Within HISS, N on O's site near the interface of SiO2 on Si(001) (distance to interface 2 = 5.5 Å, in a-SiO2, Si coordination number 2) (remark: one site in one model; the same calculation in HSE06 missed its lab check) is found to have an energy of the 0/-1 charge transition level above the valence-band maximum of silicon of 0.37 eV.